Computed values

Q: What does DFT-LDA give for neutral Al on the Sb site in AlSb (space group F-43m) (supercell of 32 atoms)?
A: The total magnetic moment per cell is 0.077 μ_B and the maximum local spin moment is 0.004 μ_B.

Task: estimate the r2SCAN meta-GGA result for a neutral Al monovacancy (next to 1 As and 3 Sb) in Al3PAsSb (space group P3m1) (supercell of 24 atoms) (remark: doubtful).
Answer: total magnetic moment per cell 0.000 μ_B and maximum local spin moment 0.000 μ_B

Q: What does PBE+D3 give for a neutral Cd-on-Sn antisite (site 2 of 2) in MgCdSn2O6 (space group R3) (40-atom cell)?
A: The total magnetic moment per cell is 2 μ_B and the maximum local spin moment is 0.289 μ_B.

Task: estimate the GGA-PBE result for a neutral N monovacancy (next to 4 Si) in GeSi5N8 (space group R-3m) (supercell of 28 atoms) (remark: doubtful: the moment doesn't fit the electron count, so bands are partly filled on this k-mesh).
Answer: total magnetic moment per cell 0.616 μ_B and maximum local spin moment 0.114 μ_B

Q: What does DFT-LDA give for a neutral Na monovacancy in NaLiTa2O6 (space group R3) (supercell of 40 atoms)?
A: The total magnetic moment per cell is 0.981 μ_B and the maximum local spin moment is 0.079 μ_B.

Q: What does vdW-DF-C09 give for substitutional Ga on the C site in dolomite (CaMgC2O6) (1/8 substitution)?
A: The total magnetic moment per cell is 1 μ_B and the maximum local spin moment is 0.199 μ_B.

Q: What does GGA-PBE give for F substituting for O (4-fold site) in Ba2LaNbO6 (space group C2/m) (16.7% F)?
A: The total magnetic moment per cell is 1 μ_B.

Task: estimate the HSE06 hybrid DFT result for a neutral In monovacancy (site 2 of 2) in In2GaAl3N6 (space group P3m1) (supercell of 36 atoms).
Answer: total magnetic moment per cell 3 μ_B and maximum local spin moment 0.536 μ_B

Q: What does r2SCAN meta-GGA give for substitutional Ti on the Sb site in NaLiSbNbO6 (space group R3) (1/4 substitution)?
A: The total magnetic moment per cell is 1 μ_B and the maximum local spin moment is 0.083 μ_B.

Task: estimate the GGA-PBEsol result for substitutional F on the O site (site 8 of 8) in HfTi2SiO8 (space group Pm) (6.25% F doping).
Answer: total magnetic moment per cell 0.988 μ_B and maximum local spin moment 0.301 μ_B

Q: What does GGA-PBE give for substitutional Cu on the Zn site (site 7 of 7) in MgZn7O8 (space group Pm) (14.3% Cu doping)?
A: The total magnetic moment per cell is 1 μ_B and the maximum local spin moment is 0.581 μ_B.

Task: estimate the r2SCAN meta-GGA result for substitutional Bi on the Sn site in BaSnZr2O6 (space group Pmm2) (1/4 substitution).
Answer: total magnetic moment per cell 1 μ_B and maximum local spin moment 0.170 μ_B

Q: What does DFT-LDA give for substitutional Se on the Cl site in a sheet of CrOCl (25% Se doping)?
A: The total magnetic moment per cell is 11 μ_B and the maximum local spin moment is 2.648 μ_B.

Task: estimate the GGA-PBE result for Hf substituting for Ta (site 3 of 3) in Ta3VO10 (space group Amm2) (1 in 9).
Answer: total magnetic moment per cell 1 μ_B and maximum local spin moment 0.262 μ_B

Task: estimate the HSE03 result for substitutional Br on the S site in FeIn2S4 (space group I4_1/amd) (1/16 substitution).
Answer: total magnetic moment per cell 15.29 μ_B and maximum local spin moment 3.325 μ_B

Q: What does GGA-PBEsol give for a neutral Cd monovacancy (next to 1 Se and 3 Te) in Cd2SeTe (space group R3m) (supercell of 28 atoms) (remark: doubtful: the moment doesn't fit the electron count, so bands are partly filled on this k-mesh)?
A: The total magnetic moment per cell is 0.748 μ_B and the maximum local spin moment is 0.094 μ_B.

Q: What does PBE+D3(BJ) give for substitutional Re on the W site in 2H-WSSe (space group P6_3mc) (1/8 substitution) (remark: doubtful)?
A: The total magnetic moment per cell is 0.237 μ_B and the maximum local spin moment is 0.097 μ_B.

Task: estimate the GGA-PBE result for a neutral In monovacancy in spinel ZnIn2O4 (supercell of 28 atoms).
Answer: total magnetic moment per cell 3 μ_B and maximum local spin moment 0.429 μ_B

Task: estimate the TASK result for S substituting for F in CaCuF4 (space group I4/mcm) (1 in 16).
Answer: total magnetic moment per cell 3 μ_B and maximum local spin moment 0.820 μ_B

Q: What does DFT-LDA give for neutral N on the Si site in beta-Si3N4 (supercell of 28 atoms) (remark: doubtful)?
A: The total magnetic moment per cell is 0.273 μ_B and the maximum local spin moment is 0.086 μ_B.

Task: estimate the DFT-LDA result for substitutional Cl on the Se site in MgPbSSe (space group R3m) (25% Cl doping) (remark: doubtful).
Answer: total magnetic moment per cell 0.000 μ_B and maximum local spin moment 0.000 μ_B

Task: estimate the GGA-PBEsol result for a neutral Ge vacancy in rutile GeO2 (space group P42/mnm) (24-atom cell) (remark: doubtful: the moment doesn't fit the electron count, so bands are partly filled on this k-mesh).
Answer: total magnetic moment per cell 3.657 μ_B and maximum local spin moment 0.495 μ_B

Q: What does DFT-LDA give for neutral Ga on the As site (next to 1 Al, 2 Ga and 1 In) in InGa3AlAs5 (space group P1) (supercell of 30 atoms)?
A: The total magnetic moment per cell is 0.000 μ_B and the maximum local spin moment is 0.000 μ_B.

Task: estimate the WC result for P substituting for S (next to 1 Mg and 3 Zn) in Mg2CdZnS4 (space group R3m) (1 in 16) (remark: doubtful).
Answer: total magnetic moment per cell 1 μ_B and maximum local spin moment 0.565 μ_B

Q: What does r2SCAN meta-GGA give for substitutional Cl on the S site (site 3 of 4) in WMo3S4Te4 (space group P3m1) (1/16 substitution) (remark: doubtful)?
A: The total magnetic moment per cell is 0.249 μ_B and the maximum local spin moment is 0.086 μ_B.

Q: What does rVV10 give for substitutional S on the Cl site (site 1 of 2) in alpha-MoCl3 (1/24 substitution)?
A: The total magnetic moment per cell is 1 μ_B and the maximum local spin moment is 1.253 μ_B.

Q: What does GGA-PBE give for a neutral Ge monovacancy (site 1 of 3) in Ge3Si3N8 (space group Pm) (supercell of 28 atoms)?
A: The total magnetic moment per cell is 3.999 μ_B and the maximum local spin moment is 0.676 μ_B.

Q: What does GGA-PBEsol give for substitutional Ca on the Y site in YAlO3 (space group R32) (1/8 substitution)?
A: The total magnetic moment per cell is 0.993 μ_B and the maximum local spin moment is 0.054 μ_B.

Task: estimate the vdW-DF-cx result for substitutional Pb on the Sc site (site 1 of 2) in Y2Sc2AlN5 (space group Cm) (25% Pb doping) (remark: doubtful: the moment doesn't fit the electron count, so bands are partly filled on this k-mesh).
Answer: total magnetic moment per cell 0.792 μ_B and maximum local spin moment 0.133 μ_B

Task: estimate the PBE+D3(BJ) result for a neutral S vacancy (site 1 of 8) in HfSn3S8 (space group Cm) (24-atom cell) (remark: doubtful).
Answer: total magnetic moment per cell 0.217 μ_B and maximum local spin moment 0.031 μ_B

Task: estimate the GGA-PBE result for Co substituting for Ru (next to 1 Ge, 6 Ru and 6 Si) in Ru4GeSi3 (space group R3) (1 in 16).
Answer: total magnetic moment per cell 1 μ_B and maximum local spin moment 0.772 μ_B

Q: What does TPSS give for a neutral B interstitial in Na3BN2 (space group P21/c) (24-atom cell)?
A: The total magnetic moment per cell is 1 μ_B and the maximum local spin moment is 0.158 μ_B.